formula	space group	case	method	remark	energy of formation [eV]
Zn2RbBO3Br2	R32, #155	neutral Br vacancy, 36-atom supercell, elemental reference states	r2SCAN	-	3.89
Al8Cu4Yb	Immm, #71	neutral antisite Cu on the Al sublattice (10-fold site), 26-atom supercell, elemental reference states	r²SCAN+SOC	doubtful: it includes the strain energy of another functional's geometry	-0.38
AlGa2In4As7	Cm, #8	neutral Ga self-interstitial, 42-atom supercell, elemental reference states	HSE06	doubtful: it includes the strain energy of another functional's geometry	2.73
In3Ag5	P3m1, #156	neutral Ag vacancy (site 1 of 5), 32-atom cell, Ag-rich growth conditions	WC	doubtful: it includes the strain energy of another functional's geometry	0.79